RPBE//rev-vdW-DF2 gives the reaction H2* + Cl* → HCl* + H* on Ru(0001) precovered with 6.9 Cl per nm² (1.02 nm² cell) an activation barrier from the separately adsorbed reactants of 1.05 eV. rev-vdW-DF2 predicts that AlH(CH3)2* + RuF5* → AlH(CH3)2F* + RuF4* on RuAl(100) (Al termination) (remark: this method missed its lab check) has an activation barrier from the separately adsorbed reactants of 0.55 eV. RPBE//rev-vdW-DF2 gives the reaction Co(CH3CH(CH2)CH3)Cl* + H* → CoCl* + CH3CH(CH3)CH3* on Al/Co-terminated CoAl(110) (remark: the program warned about an electronic state) an activation barrier from the separately adsorbed reactants of 0.45 eV. RPBE//rev-vdW-DF2 predicts that the reaction Ni(EtCp)2* + H* → Ni(EtCp)* + EtCpH* on Ni-terminated δ-Ni2Si(100) (axes b < a < c) (EtCpH: 1-ethylcyclopentadiene) (remark: the path may rise further; only an estimate, as no saddle converged) has an activation barrier from the separately adsorbed reactants of 1.28 eV.